DFT results

compound	symmetry	case	functional	result
monoclinic HfO2	P21/c	interstitial N, charge +2, spin 1/2, about C1 symmetry, nucleus: O with 1 N at 1.36 Å and 3 Hf at 2.24 to 2.42 Å, 1.36 Å from the atom with the most spin	PBEsol on HSE06 geometries	isotropic hyperfine parameter a for ¹⁷O -6.51 MHz; ¹⁷O dipolar hyperfine coupling T (A∥ = a_iso + 2T) -22.0 MHz; ¹⁷O quadrupole coupling constant -11.0 MHz; Voronoi spin population of the atom 0.123 electrons
quartz (SiO₂)	#154	carbon-for-oxygen substitution, charge 0, spin 1, about C1 symmetry, nucleus: O with 2 Si at 1.61 Å, 3.3 Å from the atom with the most spin	DFT-HSE06	isotropic hyperfine parameter a for ¹⁷O -2.72 MHz; ¹⁷O dipolar hyperfine coupling T (A∥ = a_iso + 2T) -0.79 MHz; ¹⁷O quadrupole coupling constant -5.44 MHz; ηQ 0.21; Voronoi spin population of the atom 0.012 electrons; s-projected spin magnetization within the atom's PAW sphere 0.001 electrons